Compound & System & Method & Remark & Quadrupole coupling eQVzz/h of ⁶⁹Ga [MHz] & Field-gradient asymmetry η \\
\hline
gallium nitride (GaN) & complex formed by a Be dopant on a Ga site and an As dopant on a N site, charge 0, spin 1/2, about Cs symmetry, nucleus: Ga with 4 N at 1.94 to 1.95 Å, 4.77 Å from the atom with the most spin, mean of 2 alike & HSE & the sign means little, as η is near 1 & 3.20 & 0.97 \\